Formula  Space group  Functional  Electron band mass [m_0]
Ca₄SbTe₂Br  Cccm, No. 66  BLYP+D3(BJ)  0.37
MgZnSe₂  Pmc2₁, No. 26  r2SCAN+D3(BJ)+SOC  0.18
CsLiI₂  P4/nmm, No. 129  r2SCAN+rVV10  0.34
BaSr3Ni2H8  Amm2  vdW-DF3-opt2  0.34